Calculated properties

Calculations on PdV₅ in Cmmm (at 3 GPa) with r2SCAN yield a lattice parameter a of 4.355 Å, a b of 12.22 Å, a lattice constant c of 2.985 Å, a mass per unit volume of 7.550 g/cm3, a mean nearest-neighbour (NN) spacing of 2.487 Å and a shortest bond length from Pd to its first coordination sphere of 2.625 Å.

Calculations on SnCoLa₃ in Pm3̄m (+1.6% biaxial strain in the (111) plane) with SevenNet-l3i5 (machine-learned potential) yield a V/N of 31.4 A^3/atom.